Computed values

Within rev-vdW-DF2, Co(CO)₃(NO) adsorbed on a silicon-terminated CoSi₂(111) slab precovered with 8.1 chlorine atoms per nm² (simulation cell of 1.12 nm² in the surface plane) (remark: the surface itself rearranges) is found to have a maximum Co–C bond distance in the adsorbate of 1.80 Å, a d_C–O of the adsorbed species of 1.15 Å, a d_Co–N of the adsorbed species of 1.65 Å and a d_N–O of the adsorbed species of 1.16 Å.